DFT results

| Compound | Space group | System | Functional | Remark | Computed E_gap [eV] |
|---|---|---|---|---|---|
| As2Ga2In2PSb | C2, monoclinic | - | PBEsol+D3(BJ) | - | 0.0 |
| As3In6N2Sb | P3m1, trigonal | - | LAK | doubtful: the k-points may have missed a band edge, or a crossing of bands | 0.4 |
| CuAu-ordered GaAlAs2 | P-4m2 | - | PW91 | - | 0.8 |
| TiTaO4 | P-421m | -2.25% biaxial strain in the (001) plane, other dimensions held | GGA-PBEsol | - | 0.0 |